Computed values

Compound, Space group, System, Functional, Remark, Result, measured
Ti6RhNi5(100) surface, C2/m, 19.1 Å film, DFT (r2SCAN), -, work function φ 4.1 eV, -
RhNi2Zn3(101) surface, P4/mmm, 11.0 Å film, hybrid DFT (HSE06), -, computed band gap 0.0 eV, -
cadmoselite (CdSe), -, "Nb-on-Cd substitution, 12.5% Nb", DFT (r2SCAN), "doubtful: the moment doesn't fit the electron count, so bands are partly filled on this k-mesh", computed largest energy gap near the Fermi level 1.112 eV; computed electronic gap between occupied and empty levels 0.000 eV, CdSe (P63mc): band gap = 1.75 eV (n-type)
ZrPdGe, P21/m, "neutral Pd on the Zr site (next to 5 Ge, 6 Pd and 4 Zr), 36-atom cell, from the pure elements", DFT (r2SCAN), -, defect formation energy 2.2 eV, -
VCoGe, Pnma, "(100) surface, 14.9 Å film", DFT (r2SCAN), -, average distance from each atom to its closest neighbor 2.331 Å; film thickness measured between the outermost atomic centers 13.40 Å; closest atom–atom distance 2.249 Å, -
GeSi3, P31m, "P substituting for Ge (site 2 of 2), 11.1% P", SOGGA11, -, computed electronic gap between occupied and empty levels 0.000 eV, -
CsMnBiCl6, P312, "(11-20) surface, 10.2 Å film", PBEsol+DMFT, -, largest persistent d-electron local moment in the paramagnet 4.872 Bohr magnetons; max. instantaneous d moment 4.884 Bohr magnetons, -
ordered Ba0.5Sr0.5F, -, "film, in (11-20) orientation,, about 9 Å thick (on the ordered crystal's own axes), with Ca for the outermost Ba", DFT-PBEsol, -, computed band gap 0.0 eV, -
PtAl3, Pnma, "(100) surface, 13.7 Å film", DFT-PBEsol, -, density of states within about 0.2 eV of the Fermi energy 0.360 states/eV per atom, -
ordered HfS1.4Se0.6, Cm, "nanosheet, 2 layers", HISS, -, conduction band minimum below the vacuum level 4.9 eV, -
NbSe2, P-6m2, "Si-on-Se substitution (site 4 of 4), 1 in 24", SevenNet-0 (machine-learned potential), doubtful: it includes the strain energy of another functional's geometry, substitution energy 2.2 eV, -
Mg2CdS2Se(010) surface, Cmc21, 3.6 Å film, DFT (r2SCAN), -, VBM depth below vacuum 6.4 eV, -
ordered Hf0.25Zr0.75Se0.25Te1.75, Pm, "neutral Te vacancy (site 4 of 7), 24-atom cell, from the pure elements", r2SCAN+SOC, doubtful: it includes the strain energy of another functional's geometry, defect formation energy 3.1 eV, -
Nb8ReN9, R3m, far pair, PET-OMAD-S (machine-learned potential), "doubtful: the cell, or its vacuum, may be too small for this result", pair association energy (negative favors association) 0.092 eV, -
ordered SnGe0.5Si1.5N4, R3m, "neutral Sn vacancy (4-fold site), 28-atom cell, from the pure elements", DFT (LDA), doubtful: it includes the strain energy of another functional's geometry, defect formation energy 7.8 eV, -
BaIrGeO6, P312, "(11-20) surface, 10.2 Å film", DFT (r2SCAN), not the ground state; doubtful, surface formation energy 0.7 J/m², -
Pd2CuAgBr12, C2/m, -, DFT (LDA), -, density of states within about 0.4 eV of the Fermi energy 0.618 states/eV per atom; ΔE_mix vs. C2/m PdCuBr6 and C2/m PdAgBr6 2.798 meV atom⁻¹, -
MgRh4Al3, P4/mmm, "neutral Mg vacancy, 32-atom cell", DFT (r2SCAN), -, average outward displacement of the defect's nearest neighbors -0.040 Å; largest host-atom relaxation distance 0.040 Å, -
LaZnAsN, R3m, -, AM05, -, density of states within about 0.2 eV of the Fermi energy 0.838 states/eV per atom; average Fermi velocity 2.605 10⁵ m/s, -
Sc2NS(11-20) surface, P63/mmc, 8.3 Å film, hybrid DFT (HSE06), -, computed band gap 0.0 eV, -
MgZrNi2, -, "film, in (110) orientation,, about 9 Å thick, with Zn for the outermost Mg", DFT (r2SCAN), -, density of states within about 0.2 eV of the Fermi energy 0.679 states/eV per atom, -
Cu2Pd4AuSn, Amm2, -, MS2, -, density of states within about 0.4 eV of the Fermi energy 0.368 states/eV per atom, -
WAlC2, P3m1, "N-on-C substitution (next to 1 Al and 3 W), 1 in 18", DFT (r2SCAN), -, substitution energy -1.3 eV, -
AsP3, R3, -, DFT (LDA), -, VRH shear modulus G 22.00 GPa; Hill-averaged Young's modulus 57.28 GPa; C11 88.91 GPa; C12 35.86 GPa; C13 39.39 GPa; C33 48.26 GPa, -
PrCd2, -, "(10-10) film, about 9 Å thick, with Pb for the outermost Cd", MGGAC, -, work function φ 4.4 eV, -
Sc4Zr5, I4/mmm, "(100) surface, 9.5 Å film", DFT-PBEsol, -, surface formation energy 1.7 J/m², -
BaSrTiRuO6, F-43m, -, HSE03, -, computed band gap 0.0 eV, -
Ti2RhPtCuAgAl2, I-4, -, HISS+SOC, doubtful: it includes the strain energy of another functional's geometry, ΔE_mix vs. P-4m2 Ti2RhPtCu2Al2 and P-4m2 Ti2RhPtAg2Al2 0.788 meV atom⁻¹, -
LiAgCl2, P-4m2, "neutral Ar interstitial defect, 32-atom cell, from the pure elements", hybrid DFT (HSE06), -, defect formation energy 1.4 eV, -
Sc2In2AlGa2N7, Cm, -, BEEF-vdW, -, m_e* 0.22 m₀, -
ZrRh2Cu, P4/mmm, "Pt-on-Cu substitution, 1 in 8", DFT-PBEsol, doubtful, density of states within about 0.4 eV of the Fermi energy 0.810 states/eV per atom, -
Sc3SnO, C2/m, "Mn-on-Sn substitution, 1 in 6", WC, doubtful: it includes the strain energy of another functional's geometry, substitution energy 1.3 eV, -